With LAK on r2SCAN geometries, we obtain for an In atom (bonded to 6 O; 2.73 Å from the defect) (the lower in coupling of 2 such) at interstitial H (charge -1; as a hydroxyl; nearest metals In at 2.6 Å, In at 2.7 Å, In at 2.7 Å, In at 2.7 Å and In at 2.9 Å) in amorphous In2O3 (remark: such values missed their lab check, which had only other elements; a learned potential made the glass; it may ionize in a larger cell; metals trap two of the electrons, and in HSE06 such forms are almost never as stable as charge +1) a ¹¹⁵In quadrupolar coupling constant C_Q of 130 MHz.

With LAK on r2SCAN geometries, we obtain for an In atom (bonded to 6 O; 2.35 Å from the defect) at an O vacancy (charge +2; the missing O was bonded to 3 In and 1 Ga; nearest metals Ga at 2.0 Å, In at 2.3 Å, In at 2.4 Å, In at 2.9 Å and In at 3.5 Å) in amorphous indium gallium zinc oxide with an atomic ratio of In:Ga:Zn = 10:1:1 (remark: such values missed their lab check, which had only other elements; a learned potential made the glass; includes a lasting rearrangement of the glass; the sign means little, as η is near 1) a ¹¹⁵In quadrupolar coupling constant C_Q of -248 MHz.

Calculations on an In atom (bonded to 6 O at 2.09 to 2.62 Å) in indium gallium oxide (amorphous, 1 In per 2 Ga) (quenched, defect-free, sample ID 3) with LAK on r2SCAN geometries (remark: such values missed their lab check, which had only other elements; a learned potential made the glass) yield a ¹¹⁵In quadrupolar coupling constant C_Q of 268 MHz.

Calculations on an In atom (bonded to 5 O; to 6 O without the defect; 2.63 Å from the defect) at an O vacancy (charge 0; the missing O was bonded to 3 In and 1 Ga; nearest metals Ga at 1.6 Å, In at 2.1 Å, In at 2.3 Å, In at 2.6 Å and In at 3.2 Å) in indium gallium oxide (amorphous, 1 In per 1 Ga) with LAK on r2SCAN geometries (remark: such values missed their lab check, which had only other elements; a learned potential made the glass) yield a ¹¹⁵In quadrupolar coupling constant C_Q of 224 MHz.